## TaNb2AlB8 (space group P6/mmm)
AM05 results
formation enthalpy: -0.58 eV per atom

## Cs2KCu3As2 (space group R-3m)
PBEsol results
elastic stiffness c11: 33.48 GPa
elastic stiffness c12: 12.87 GPa
elastic stiffness c13: 17.08 GPa
elastic stiffness c33: 47.50 GPa
elastic stiffness c44: 5.47 GPa
Γ-point frequency of the computational cell's topmost phonon branch: 287.7 cm⁻¹

## RbNa2AgS2 (space group Pnnm)
r2SCAN+D3(BJ) results
remark: doubtful
hole effective mass (harmonic mean over directions): 2.012 m₀

## Ba3V2O8 (space group R-3m)
PBEsol results
frequency of the lowest Γ-point optical mode (negative values denote imaginary frequencies): 29.18 cm⁻¹
average ε∞: 4.032
n_avg (long-wavelength limit, mean over directions): 2.008
linear birefringence (e-ray index minus o-ray index): 0.013